| compound | theory | most stable charge with Fermi level in mid gap [e] |
|---|---|---|
| Ta_W + H adatom pair in a suspended 2H-WSe$_2$ monolayer | r²SCAN+rVV10 | 0.00 |